formula & space group & method & remark & formation energy per atom [eV per atom] \\
\hline
MgZr3Pt2AuAl2 & Amm2 & r²SCAN+SOC & doubtful: it includes the strain energy of another functional's geometry & -0.90 \\
Cu$_{2}$RuV & P4/mmm & r2SCAN meta-GGA & - & -0.01 \\